First-principles data

Cs₂Te₅ [Cmcm]
functional: HSE06 + SOC
intrinsic S at 600 K: -204 μV/K
intrinsic S at 900 K: -225 μV/K

aluminum monoxycarbide [R3̄m]
functional: r2SCAN
optical dielectric constant: 5.38
ionic part of the relative permittivity: 9.10
refractive index n: 2.32
Δn: 0.131
reflectivity below the band gap: 0.158
electronic dipole polarizability: 5.61 Å³ per formula unit
experiment: Al2CO (hexagonal, P63mc): refractive index = 2.11 (at 589 nm, in the basal plane)